formula; case; theory; remark; result
silicon; pair made of an interstitial oxygen atom and a lattice vacancy, charge -1, spin 1/2, about C2v symmetry, nucleus: Si with 4 Si at 2.35 to 2.36 Å, 3.94 Å from the atom with the most spin, mean of 4 alike; HSE06; the isotropic part lacks core polarization; "²⁹Si isotropic hyperfine coupling constant -16.1 MHz; ²⁹Si anisotropic HFCC A_aniso (A∥ = A_iso + 2A_aniso) -2.15 MHz"
an isolated pair of neutral Sb and Hg atoms; lowest electronic state found, the interaction energy over the bare nuclei's repulsion; scalar-relativistic r2SCAN; not checked against measurements; "V(r)/[Z₁Z₂e²/(4πε₀r)] at a separation of 0.4 Å 0.0599; V(r)/[Z₁Z₂e²/(4πε₀r)] at a separation of 0.45 Å 0.0471; V(r)/[Z₁Z₂e²/(4πε₀r)] at a separation of 0.5 Å 0.0379; V(r)/[Z₁Z₂e²/(4πε₀r)] at a separation of 0.6 Å 0.0256; V(r)/[Z₁Z₂e²/(4πε₀r)] at a separation of 0.7 Å 0.0173; V(r)/[Z₁Z₂e²/(4πε₀r)] at a separation of 0.8 Å 0.0119"
5-atom Cu cluster on θ-TaN(0001) terminated by one monolayer of NH in the next N positions; lowest-energy flat-lying configuration; PBEsol; "a lower flat form between the capping groups may have been missed; an idealized termination"; "d_min(Cu-Cu) in the cluster 2.28 angstrom; shortest interatomic distance to H in the surface 2.20 angstrom; cluster charge by Bader (QTAIM) partitioning -0.17 e; total Hirshfeld spin moment of the cluster 0.0 Bohr magnetons; cluster adhesion energy referenced to the unrelaxed gas-phase cluster in its supported shape (positive means bound) 0.94 eV"
surface dissociation step CH₃NCH₂CHN(CH₂)CH₃* + * → CH₃N(CH₂)CHCHNCH₃* + H* on Co/Si-terminated CoSi(100); -; harmonic transition-state theory on r2SCAN+rVV10//rev-vdW-DF2; "the same calculation in rev-vdW-DF2 missed its lab check on barriers; the slab's lower magnetic state isn't used"; "log10(kf/s⁻¹) at 200 °C 3.0; log10(kf/s⁻¹) at 300 °C 4.8; log10(kf/s⁻¹) at 400 °C 6.1; log10 kb (s⁻¹ per site, unit coverages) at 300 °C 3.1"
bare m-HfO₂(001) surface; reacted WF6 (split into F5OW (with O from the slab, on Hf) and F (on Hf)), areal coverage of 0.95 per square nanometer; r2SCAN on r2SCAN+rVV10 geometries; "the surface is metastable, as it has a lower form; other products may be lower"; adsorbate-induced vacuum level shift relative to the adsorbate-free surface 0.07 eV
amorphous mixed oxide of indium, gallium and zinc in the atomic proportions 4:2:3; "O atom (bonded to 1 In, 1 Ga and 2 Zn; 2.47 Å from the defect) at an O vacancy holding two H (charge 0; as two H on metals; the missing O was bonded to 3 In and 1 Zn; nearest metals Zn at 2.1 Å, In at 2.2 Å, In at 2.3 Å, In at 2.5 Å and Zn at 3.1 Å)"; HSE06 on r2SCAN geometries; "such values missed their lab check; a learned potential made the glass"; ¹⁷O C_Q -2.20 MHz
F-substituted hydroxylated β-Ga₂O₃(010) (8.7 OH/nm² replaced, out of 5.8 terminal and 5.8 bridging OH/nm²); reaction OH(surface) + 1/2 F2(g) → F(surface) + 1/2 O2(g) + 1/2 H2(g), in-plane supercell area: 1.37 nm2; r2SCAN+rVV10; "not checked against measurements; a rebuilt layer, which a real surface needn't reach"; average ΔE of reaction over the coverage range from zero to the present coverage -0.60 eV
gas-phase reaction BiCl3 → BiCl2 + Cl; -; a collision-limit estimate on ωB97M-V//PBE0-D3(BJ); not checked against measurements; "log10 of the upper-bound first-order rate constant (s⁻¹) in the high-pressure limit at 200 °C -15.6; log10 of the upper-bound first-order rate constant (s⁻¹) in the high-pressure limit at 300 °C -9.9; log10 of the upper-bound first-order rate constant (s⁻¹) in the high-pressure limit at 400 °C -5.9"
reaction H2* → 2 H* on Si-terminated CoSi2(111) precovered with 16.1 Si per nm²; periodic surface cell of 1.12 square nanometres; rev-vdW-DF2; not checked against measurements; ΔEr (each adsorbed species calculated separately) -0.74 eV
otherwise H-terminated Si₀.₅Ge₀.₅(001)-(2×1), coherently strained to Si (−2.0% strain); reaction Si2H6(g) → SiH3* + SiH3* (dissociative adsorption) at the two atoms of one dimer (bare Ge and bare Ge), 2.36 nm² simulation cell; transition-state theory on r2SCAN+rVV10; "this method missed its lab check on barriers; one random arrangement of the alloy"; "log10 of the surface reaction rate constant in s⁻¹, starting from the adsorbed state, at 800 °C 9.6; log10 of the surface reaction rate constant in s⁻¹, starting from the adsorbed state, at 1000 °C 9.9"
a-Si₃N₄ slab terminated by NH₂ (4.3 nm⁻²) and NH (4.3 nm⁻²); "reaction N-H* + HfCl4 → N-HfCl3* + HCl at a full inhibitor layer of dichlorodimethylsilane (bound by SiMe2Cl2 + H* → SiC2H6Cl* + HCl; 2.6 per nm²), less one molecule per cell,, supercell area 1.16 nm², p_gas = 10 Pa"; transition-state theory on r2SCAN+rVV10; "not checked against measurements; from a constrained structure, not a true saddle; its edge-sharing tetrahedra may be unusually reactive; one patch of a glass that a learned potential made; the products lie above the transition state; the slab has a lower form; with estimated vibrations"; "log10 of the site-normalised net rate (s⁻¹) at 150 °C, parallel reactions not considered -2.0; log10 of the site-normalised net rate (s⁻¹) at 250 °C, parallel reactions not considered 1.4; log10 of the site-normalised net rate (s⁻¹) at 350 °C, parallel reactions not considered 2.4"
bare Ru(0001); "reaction HfCl4 → HfCl3* + Cl* at a full inhibitor layer of butylphosphonic acid (bound by BuPO3H2 → PC4H10O3* + ½ H2; 5.7 per nm²), 1.57 nm² cell, gas at 10 Pa"; transition-state theory on optB88-vdW//r2SCAN+rVV10; "not checked against measurements; a higher saddle may lie on the way; an inhibitor lifts off the surface, over an unknown barrier; from a constrained structure, not a true saddle; includes a rearrangement of the surface; the inhibitors move aside, over an unknown barrier; the reference layer relaxed to a lower form; with estimated vibrations"; log10 of the rate constant from the adsorbed state in s⁻¹ at 250 °C -10.7
surface decomposition of N(CH₃)₂* to CH₃NCH₂* + H* on the Si termination of tetragonal-phase WSi₂(112); -; r2SCAN+rVV10//rev-vdW-DF2; the same calculation in rev-vdW-DF2 missed its lab check; Ea from the adsorbed reactant 1.20 eV
substrate-free Hf₀.₅Zr₀.₅O₂ film 6 cation layers thick, cut parallel to the (110) plane of the tetragonal P42/nmc crystal; indexed with a = 3.6 Å, b = 3.6 Å, c = 5.2 Å, alternating Hf/Zr layers, coverage of 4 H₂O per 26 Å² surface cell on each side; LDA on r2SCAN+rVV10 geometries; not checked against measurements; "energy with respect to the bulk monoclinic (P21/c) phase and isolated H₂O at 0 K -431.2 meV per cation; parent-crystal ΔE vs. bulk monoclinic (P21/c) 84.7 meV per cation"
reaction Rh(cod)* + O* → Rh(cyclo[CCH2CH2CHCHCH2CH2CH])* + OH* on Rh(211); cod: 1,5-cyclooctadiene; optB88-vdW//rev-vdW-DF2; the same calculation in rev-vdW-DF2 missed its lab check; E_act vs. separately adsorbed reactants 1.30 eV
amorphous InGaZnO₄ generated with a cooling rate of 3 K/ps; "O atom (bonded to 1 In and 3 Zn; 2.98 Å from the defect) at an O vacancy (charge 0; the missing O was bonded to 1 In, 1 Ga and 1 Zn; nearest metals In at 1.7 Å, Zn at 2.0 Å, Ga at 2.1 Å, Zn at 2.8 Å and Ga at 3.1 Å)"; HSE06 on r2SCAN geometries; "such values missed their lab check; a learned potential made the glass; it may ionize in a larger cell"; ¹⁷O C_Q -3.74 MHz